DFT results

Formula	Case	Theory	Remark	Energy relative to 0.75 rock-salt MgO + 0.25 wurtzite ZnO [meV per formula unit]
coherent, periodic multilayer of rock-salt-type MgO and ZnO with layers parallel to (110)	3 and 1 cation planes in turn, stress-free	LDA	not checked against measurements	44.5